Calculated properties

S segregated to the Σ75 (3 4̄ 0)/(2 1̄1 10) asymmetric grain boundary (52.2°) in fcc Cu, lowest-lying configuration found, 4.17 solute atoms nm⁻² | PBEsol + Landauer transport (remark: the same calculation in r2SCAN missed its lab check on pure metals' clean boundaries; the solute changed the boundary's structure; a lower structure may exist) | impurity-induced excess boundary resistance (resistance × area): 0.418 fΩ m² | Sharvin-corrected specific resistance: 0.613 fΩ m² | mean electron reflectance: 41.8 % | areal Landauer conductance: 0.6809 ×10¹⁵ S/m²
substitutional Si on the Ni site at the Σ5(310)[001] symmetric tilt grain boundary of CsCl-type NiAl, solute coverage 1.29 atoms/nm² | LAK + Landauer transport (remark: the same calculation in r2SCAN missed its lab check on pure metals' clean boundaries; may not be converged) | impurity-induced excess boundary resistance (resistance × area): 0.125 fΩ m² | Sharvin-corrected specific resistance: 0.720 fΩ m² | mean electron reflectance: 41.8 % | areal Landauer conductance: 0.5810 ×10¹⁵ S/m²
fcc Ir Σ5 (210)[001] symmetric tilt grain boundary with Si segregant, Ir-site substitution, solute areal density 3.03 nm⁻² | LAK + Landauer transport (remark: the same calculation in r2SCAN missed its lab check on pure metals' clean boundaries; may not be converged) | impurity-induced excess boundary resistance (resistance × area): 0.301 fΩ m² | Sharvin-corrected specific resistance: 0.786 fΩ m² | mean electron reflectance: 61.3 % | areal Landauer conductance: 0.7804 ×10¹⁵ S/m²
Cl-for-Si substitution at the (131) twin boundary of C54-TiSi₂, coverage of 2.74 solute atoms per nm², with c the longest axis and a the shortest | r2SCAN + Landauer transport (remark: this method missed its lab check on pure metals' clean boundaries; may not be converged) | impurity-induced excess boundary resistance (resistance × area): -0.070 fΩ m² | Sharvin-corrected specific resistance: 1.87 fΩ m² | mean electron reflectance: 53.8 % | areal Landauer conductance: 0.2880 ×10¹⁵ S/m²
interstitial C at the (101) twin boundary in MnP-type NiSi, 0.99 solute atoms per nm² | LAK + Landauer transport (remark: the same calculation in r2SCAN missed its lab check on pure metals' clean boundaries; a lower structure may exist; may not be converged) | impurity-induced excess boundary resistance (resistance × area): -0.36 fΩ m² | Sharvin-corrected specific resistance: 1.39 fΩ m² | mean electron reflectance: 46.2 % | areal Landauer conductance: 0.3322 ×10¹⁵ S/m²
fcc Rh Σ5 (210)[001] symmetric tilt grain boundary with Zn segregant, Rh-site substitution, solute areal density 3.1 nm⁻² | LAK + Landauer transport (remark: the same calculation in r2SCAN missed its lab check on pure metals' clean boundaries; may not be converged) | impurity-induced excess boundary resistance (resistance × area): 0.191 fΩ m² | Sharvin-corrected specific resistance: 0.492 fΩ m² | mean electron reflectance: 53.9 % | areal Landauer conductance: 1.094 ×10¹⁵ S/m²
Ti at the symmetric (101̄3)[12̄10] tilt GB in Ru (hcp), Ru-site substitution, solute areal density 1.5 nm⁻² | PBEsol + Landauer transport (remark: the same calculation in r2SCAN missed its lab check on pure metals' clean boundaries; may not be converged) | impurity-induced excess boundary resistance (resistance × area): 0.072 fΩ m² | Sharvin-corrected specific resistance: 0.392 fΩ m² | mean electron reflectance: 40.7 % | areal Landauer conductance: 1.039 ×10¹⁵ S/m²
Mg at the Σ9 (114)[11̄0] symmetric tilt grain boundary in bcc Mo, Mo-site substitution, solute areal density 4.75 nm⁻² | r2SCAN + Landauer transport (remark: this method missed its lab check on pure metals' clean boundaries; may not be converged) | impurity-induced excess boundary resistance (resistance × area): 0.25 fΩ m² | Sharvin-corrected specific resistance: 1.14 fΩ m² | mean electron reflectance: 58.4 % | areal Landauer conductance: 0.5117 ×10¹⁵ S/m²
interstitial O solute at the asymmetric θ-CuAl₂ grain boundary with boundary planes (5̄ 3̄ 4) and (3̄ 2 1) and misorientation angle 31°, 88 sites prescreened with a machine-learned potential, this one at rank 80 from the most stable, 0.91 solute atoms per square nanometre | LAK + Landauer transport (remark: the same calculation in r2SCAN missed its lab check on pure metals' clean boundaries) | impurity-induced excess boundary resistance (resistance × area): 0.072 fΩ m² | Sharvin-corrected specific resistance: 1.11 fΩ m² | average reflection probability R for electrons incident from the (5̄ 3̄ 4) grain: 51.4 % | average reflection probability R for electrons incident from the (3̄ 2 1) grain: 49.9 % | areal Landauer conductance: 0.4583 ×10¹⁵ S/m²
nickel on the Ru sublattice at the Σ3 (111)[11̄0] symmetric tilt grain boundary in RuAl with the CsCl structure, solute coverage 6.49 atoms/nm² | r2SCAN + Landauer transport (remark: this method missed its lab check on pure metals' clean boundaries; the solute hardly binds there; the solute's site lies off the boundary plane; may not be converged) | impurity-induced excess boundary resistance (resistance × area): -0.59 fΩ m² | Sharvin-corrected specific resistance: 0.915 fΩ m² | mean electron reflectance: 55.9 % | areal Landauer conductance: 0.6115 ×10¹⁵ S/m²
Co substituting for Sc at the Σ5 (210)[001] symmetric tilt grain boundary in L12 Al₃Sc, solute coverage 0.89 atoms/nm² | r2SCAN + Landauer transport (remark: this method missed its lab check on pure metals' clean boundaries; may not be converged) | impurity-induced excess boundary resistance (resistance × area): 0.48 fΩ m² | Sharvin-corrected specific resistance: 2.02 fΩ m² | mean electron reflectance: 53.7 % | areal Landauer conductance: 0.2665 ×10¹⁵ S/m²
Mo-site Ag in the (112)[11̄0] symmetric tilt GB of MoSi₂ (C11b), solute coverage 1.22 atoms/nm² | LAK + Landauer transport (remark: the same calculation in r2SCAN missed its lab check on pure metals' clean boundaries; may not be converged; sensitive to the cell, as the crystal has few channels) | impurity-induced excess boundary resistance (resistance × area): -4.3 fΩ m² | Sharvin-corrected specific resistance: 12.1 fΩ m² | mean electron reflectance: 58.5 % | areal Landauer conductance: 0.04825 ×10¹⁵ S/m²
Cl substituting for Si at the Σ9 (221)[1-10] symmetric tilt grain boundary in fluorite CoSi2, 0.79 solute atoms per nm² | r2SCAN + Landauer transport (remark: this method missed its lab check on pure metals' clean boundaries; may not be converged) | impurity-induced excess boundary resistance (resistance × area): -0.030 fΩ m² | Sharvin-corrected specific resistance: 1.95 fΩ m² | mean electron reflectance: 61.3 % | areal Landauer conductance: 0.3141 ×10¹⁵ S/m²
Rh_Al at the asymmetric Σ75 (3 4̄ 0)/(2 1̄1 10) GB (θ = 52.2°) in CsCl-structured RhAl, 3.01 antisite defects per nm², lowest-energy structure found | LAK + Landauer transport (remark: the same calculation in r2SCAN missed its lab check on pure metals' clean boundaries; includes any change in the boundary's own structure) | impurity-induced excess boundary resistance (resistance × area): -0.63 fΩ m²